First-principles data

| Formula | Symmetry | Theory | Result |
|---|---|---|---|
| Mg4SnTe2 | P3m1 | r2SCAN | ΔHf -0.66 eV/atom |
| Cr3O4(OH)2 | C2/m | r²SCAN+U | computed E_gap 0.00 eV |
| URhSi | P-62m | r2SCAN | V/N 17.8 Å³ per atom |
| TbTaO4 | P2/c | PBE | ΔHf -3.26 eV/atom |